tetragonal BPSi2 (No. 122), under uniaxial strain of +2.4% in the [100] direction by r²SCAN50 => computed E_g^dir 2.819 eV
SnPbS4 (P3m1), 1 + 1 superlattice by r²SCAN+D3(BJ) => frequency of the highest optical mode at Γ in the computed cell 338.2 cm^-1
hexagonal Hf6NiSb2 (No. 189), lattice fixed to that of Hf6NiGa2 by GGA-PBEsol => near-Fermi-level density of states (DOS, window half-width ≈ 0.2 eV) 0.552 states/eV per atom
SrCl4 (P-1) by GGA-PBEsol => ε_s 9.3
tetragonal barium indium oxide (No. 121) by HLE16 => electron band mass 0.42 m_e
monoclinic Al2CuISe3 (No. 8), 8 GPa by HSE12s+SOC => computed E_g^dir 2.421 eV
cubic GePtS (No. 198) by r²SCAN+SOC => cell volume per atom 17.1 A^3/atom
Ti2Ge3C5 (P3m1) by r2SCAN meta-GGA => heat of formation 0.06 eV/atom
orthorhombic BaO4Ra3 (No. 65) by HISS+SOC => cell volume per atom 22.5 A^3/atom
tetragonal Ag2S2Sr (No. 139) by SevenNet-0 (machine-learned potential) => elastic stiffness constant C44 1.43 GPa, polycrystalline Poisson's ratio ν (Hill average) 0.419, v_L (polycrystal) 3.529 km/s, transverse wave speed c_T in a polycrystalline solid 1.315 km/s, Debye temperature from elastic constants 159.0 K
Ca2AuMg (P4/mmm) by WC => near-Fermi-level density of states (DOS, window half-width ≈ 0.2 eV) 0.823 states/eV per atom, average electron speed at the Fermi level 4.724 10⁵ m/s
tetragonal FLiRb2Te (No. 123) by PBEsol+D3(BJ) => heat of formation -1.57 eV/atom
orthorhombic La2Sb2SiSn3 (No. 69) by GGA-PBEsol => Debye temperature from elastic constants 225.3 K
ScIr3Al2 (P4/mmm) by DFT-LDA => cell volume per atom 14.1 A^3/atom
TiWCAs (P-6m2) by r2SCAN meta-GGA => heat of formation -0.55 eV/atom
hexagonal AlCaPt (No. 189) by vdW-DF3-opt1 => near-Fermi-level density of states (DOS, window half-width ≈ 0.2 eV) 0.477 states/eV per atom